Simulation summary

Compound	Space group	System	Functional	Remark	Result
aqueous conversion of [MoO3(C2O4)]²⁻ (distorted trigonal bipyramidal, singlet, ligand bound by 2 carboxyl O) to [MoO3(C2O4)(H2O)]²⁻ (octahedral, singlet, ligand bound by 2 carboxyl O)	-	balanced by liquid water; ligand, in any protonation state: oxalate	PBE0-D3(BJ)/SMD//B3LYP-D4 with no outer waters	not checked against measurements	standard Gibbs energy difference (products − reactants) at 25 °C 13.7 kJ/mol
gaseous C6H3F2 (SMILES Fc1[c]cc(F)cc1)	-	-	ωB97M-V//ωB97X-D3(BJ)	not checked against measurements	IE_ad 9.08 eV
interstitial H in amorphous In-Ga-Zn oxide (In:Ga:Zn = 4:1:1)	-	174-atom sample no. 2, Fermi level at the conduction band minimum, against ½H2	DFT-r2SCAN	a learned potential made the glass; not checked against measurements; includes a lasting rearrangement of the glass	formation energy E_f at the most favorable site for OH with two neighboring trapped electrons at charge -1 0.48 eV
N adatom overlayer on Al/Ni-terminated NiAl(110)	-	0.94 nm² cell	optB88-vdW//rev-vdW-DF2	not checked against measurements; the surface itself rearranges; lies above a mixture of thinner and denser layers in rev-vdW-DF2	average formation energy per adsorbate with respect to N2 gas, 8.5 adsorbates/nm² -0.24 eV
H_i in a-Ga-Zn-O (Ga:Zn = 5:1)	-	174-atom sample no. 8	HSE06 + transition-state theory with r2SCAN prefactors	a learned potential made the glass; the activation energy is too high, to judge by measurements	Arrhenius E_a of defect diffusivity D, charge +1, 100–400 °C 1.33 eV; log10 of the diffusion pre-exponential factor D_0 in cm²/s, charge state +1, 100 to 400 °C -0.7
hydroxylated rutile SnO2(110), with 4.7 terminal OH and 4.7 bridging OH per nm²	-	reaction O-H* + Sn(NMe2)4 → O-Sn(NMe2)3* + HNMe2 (first ligand exchange), 1.29 nm² cell	RPBE//r2SCAN+rVV10	r2SCAN+rVV10 missed its lab check on barriers; a barrierless path may exist; other bonds change too; sensitive to the slab's thickness	E_b,rev referenced to the adsorbed products 0.21 eV; overall energy barrier including desorption (largest rise from any state to a later one) 0.76 eV
an O vacancy near the interface of SiO2 on the polar faces of 4H-SiC	-	0.9 Å into the amorphous SiO2 from interface 1, the Si face, (0001), of 4H-SiC against SiO2, total charge 0, reaction: Si-Si + H2O → Si-OH + H-Si	HSE06 + transition-state theory with a kT/h prefactor	one path at one site in one model; the bonds that change differ from those named; an end point may not be fully relaxed; more than one step, with one saddle converged; not checked against measurements	log10(k_f/s⁻¹) with zero-point energy correction at 125 °C -11.3; log10(k_f/s⁻¹) with zero-point energy correction at 400 °C -1.2; log10(k_rev/s⁻¹) with zero-point energy correction at 125 °C -15.5; log10(k_rev/s⁻¹) with zero-point energy correction at 400 °C -3.7
isolated neutral Pd–Pt atom pair	-	lowest electronic state found, relative to the separate atoms	scalar-relativistic Hartree-Fock	not checked against measurements; lacks spin-orbit coupling, which matters here	interaction energy at a separation of 1.1 Å 167.2 eV; interaction energy at a separation of 1.2 Å 107.1 eV; interaction energy at a separation of 1.3 Å 69.05 eV; interaction energy at a separation of 1.4 Å 45.06 eV; interaction energy at a separation of 1.5 Å 29.28 eV; interaction energy at a separation of 1.6 Å 18.73 eV
monoclinic HfO2	P21/c	interstitial Li, net spin 0 μB at charge +1 and 1 μB at charge 0	DD-r2SCAN	one charge is never the lowest (negative U); such values missed their lab check	vertical photoionisation energy for electron release from charge state 0 1.73 eV
gaseous MoFCl2	-	name: dichlorofluoromolybdenum	ωB97M-V without VV10//ωB97X-D3(BJ)	-	μ 0.08 D
second transition state in the aqueous cleavage of the Si-N bond of Si(NHSiH3)3-NH2 (a cluster model of silicon nitride) by water (helped by acetic acid)	-	3 further explicit waters, etchant at 1 mol/L, associative path; at this point: H transfer	B3LYP-D4/C-PCM	-	interatomic distance r(Si-N) for the bond to the departing group 2.051 Å; unsigned wavenumber of the imaginary mode 690 1/cm
TiN(111) covered by 2/3 ML O + 1/3 ML OH, both on the N sites that continue the bulk lattice	-	C atom (bonded to H, O and C, and to Ti of the surface) of intact adsorbed benzaldehyde, coverage 1.08 per nm²	RPBE ΔSCF on r2SCAN+rVV10 geometries	not checked against measurements; an idealized termination; a bond of the surface opens	core-level C 1s binding-energy shift (relative to C bonded to H, O and C in gaseous benzaldehyde, after adding the adsorbate-free surface's work function) -4.59 eV
isolated neutral Xe–Os atom pair	-	lowest electronic state found, relative to the separate atoms	scalar-relativistic MP2	not checked against measurements	interaction energy at a separation of 1.1 Å 215.3 eV
gas-phase DI channel e⁻ + FeBr(CO)2 → 2e⁻ + Fe(CO)2⁺ + Br	-	-	r2SCAN-D4//ωB97X-D3(BJ)	not checked against measurements; a ground state's spin is unsure	0 K thermochemical threshold energy 10.48 eV
amorphous SiO2 with 4.1 OH/nm²	-	reaction [CHO2]* + Ru(EtCp)2 → EtCp* + [CHO2]Ru(EtCp) (Ru(EtCp)2 = bis(ethylcyclopentadienyl)ruthenium) at a full inhibitor layer of HCOOH (bound by HCOOH + OH* → CHO2* + H2O; 4.1 per nm²), 1.45 nm² cell, gas at 10 Pa	transition-state theory on r2SCAN+rVV10	not checked against measurements; one patch of a glass that a learned potential made; the slab has a lower form; with estimated vibrations	Arrhenius activation energy of the gaseous product's desorption step, 250 °C 1.07 eV; log10(A_des / s⁻¹) for the gaseous product at 250 °C 19.0; log10 of the desorption rate constant of the gaseous product in s⁻¹ at 250 °C 8.7
La,Y-codoped m-ZrO2 (P21/c), 6.25% La and 6.25% Y per cation site, compensating V_O on 3.12% of O sites	-	stress-free, one quasi-random Zr28La2Y2O62 cell	r2SCAN+rVV10	-	mean q_B(La) 2.15 e; mean q_B(Zr) 2.67 e; mean q_B(Y) 2.24 e; mean q_B(O) -1.35 e
Mo(110)-(2×1) with 0.5 ML of O in threefold hollow sites	-	N atom (in H6NSi3; bonded to 3 Si) of reacted trisilylamine (split into H6NSi3 (on Mo and O) and 3 × H (on Mo)), coverage 0.89 per nm²	r2SCAN+rVV10	other products may be lower	shortest N–Si bond 1.72 Å; longest N-Si bond distance 1.80 Å; Δz above the uppermost heavy atom of the adsorbate-free surface 2.1 Å
initially clean Al(110) after adsorption of 1.1 Br atoms per nm²	-	reaction 1/2 Br2(g) → Br(surface), 0.90 nm² cell	RPBE//r2SCAN+rVV10	r2SCAN+rVV10 missed its lab check	average ΔE of reaction over the coverage range from zero to the present coverage -1.80 eV
the reaction ScBr3* → ScBr2* + Br* on Al/Sc-terminated Al3Sc(111)	-	-	optB88-vdW//rev-vdW-DF2	this method puts whole depositions too far uphill	reaction energy for separately adsorbed reactants and products 0.70 eV
β-Si3N4	P6_3/m, no. 176	Sb on the N site (SbN), charge -3, spin 1/2, on the N site with 3 Si at a mean 1.74 Å, about C1 symmetry, nucleus: Si with 3 N at 1.82 to 1.84 Å and 1 Si at 2.40 Å, 3.04 Å from the atom with the most spin	DD-PBE0 on HSE06 geometries	this charge is never the stable one	local spin population from Voronoi analysis 0.102 electrons
wz-CoO(0001) with 5.7 bridging OH nm⁻², as a model of the native oxide on cobalt	-	bis(ethylcyclopentadienyl)ruthenium adsorbed on a full inhibitor layer of acetylacetone (enol) (bound by Hacac + OH* → C5H7O2* + H2O; 2.8 per nm²), less one molecule per cell,, 1.40 nm² cell	optB88-vdW//r2SCAN+rVV10	not checked against measurements; this method nearly closes the oxide's gap	E_ads of the molecule (negative = bound) -1.02 eV
an O vacancy in amorphous InGaZnO4 of low density (4.75 g/cm³)	-	168-atom sample no. 8	DFT-HSE06	a learned potential made the glass; not checked against measurements; corrected for the glass's own relaxation; a lower path may be missing	long-range migration enthalpy E_m from the ground-state site, q = +2 1.55 eV
monolayer of GeS isostructural with SnS	-	at +4% strain along the zigzag axis with the other axis held, in a form with the cell's two metals shifted opposite ways, on the polar form's lattice	DFT-PBEsol	not checked against measurements	total-energy difference E − E(polar) 84.66 meV per 4-atom cell
Al3Ti	I4/mmm	free-standing 0.46 nm diameter [100] nanowire, D022 structure, 4 atoms per repeat, as Al3Ti	PBEsol on rescaled r2SCAN geometries	not checked against measurements	excess energy with respect to bulk at 0 K 1.843 eV/atom; excess energy per unit nominal surface area at 0 K 2.16 J m-2